Q: What does HSE06 give for LaKNBr (R3m) ((11-20) biaxial strain, ε = +1.6%)?
A: The calculated E_g is 3.0 eV.

Q: What does PBEsol give for BiFeSrBaO6 (F-43m) (+0.5% [110] uniaxial strain) (remark: not the ground state)?
A: The calculated E_g is 0.0 eV.

Task: estimate the GW (G0W0 from PBE) result for ZnHgPI (Pmm2) ((001) biaxial strain, ε = +2%).
Answer: calculated E_g 2.0 eV

Task: estimate the HSE06@PBE result for Zr3N4 (I-43d).
Answer: calculated E_g 2.7 eV
In the lab, Zr3N4 (cubic (c-Zr3N4), I-43d) shows a band gap of 1.6 eV.